DFT results

polar Pca2₁ ZrO2 containing Y on 6.25% of cation sites together with compensating O-site vacancies on 1.56% of O sites, film orientation (111), -1% biaxial strain, Zr30Y2O63 simulation cell, one quasi-random structure by r2SCAN+rVV10 => average effective coordination number of Y 6.4, average bond length lav of Y 2.253 Å, average effective coordination number of Zr 6.7, average bond length lav of Zr 2.138 Å, average effective coordination number of O 3.4, average bond length lav of O 2.141 Å
P21/c HfO2 co-doped with 3.12% Y and 3.12% Sc on the cation sublattice, charge-compensated by vacancies on 1.56% of O sites, fully relaxed Hf30YScO63 supercell, one special quasi-random structure by r2SCAN+rVV10 => average effective coordination number of Y 6.7, average bond length lav of Y 2.247 Å, average effective coordination number of Hf 6.7, average bond length lav of Hf 2.124 Å, average effective coordination number of Sc 5.9, average bond length lav of Sc 2.109 Å
yttrium- and silicon-doped Pca2_1 HfO2 with the two dopants on 6.25% and 3.12% of the cation sites respectively and 1.56% of the O sites vacant for charge compensation, fully relaxed Hf29Y2SiO63 supercell, one special quasi-random structure by r2SCAN+rVV10 => average effective coordination number of Y 6.7, average bond length lav of Y 2.257 Å, average effective coordination number of Hf 6.6, average bond length lav of Hf 2.125 Å, average effective coordination number of Si 4.0, average bond length lav of Si 1.678 Å
antipolar orthorhombic (Pbca) ZrO2 co-doped with 3.12 cat.% Y and 3.12 cat.% Nb, fully relaxed Zr30YNbO64 supercell, one special quasi-random structure by r2SCAN+rVV10 => average effective coordination number of Y 6.9, average bond length lav of Y 2.266 Å, average effective coordination number of Zr 6.8, average bond length lav of Zr 2.149 Å, average effective coordination number of Nb 6.6, average bond length lav of Nb 2.051 Å
yttrium-doped Hf0.5Zr0.5O2, antipolar orthorhombic phase (Pbca), 6.25% of cation sites doped, 1.56% of oxygen sites vacant as compensation, epitaxially strained to the (111) plane of the polar phase at +1% biaxial strain, in its own lowest-energy orientation, single Hf15Zr15Y2O63 SQS by r2SCAN+rVV10 => average effective coordination number of Y 6.4, average bond length lav of Y 2.267 Å, average effective coordination number of Hf 6.8, average bond length lav of Hf 2.140 Å, average effective coordination number of Zr 6.7, average bond length lav of Zr 2.153 Å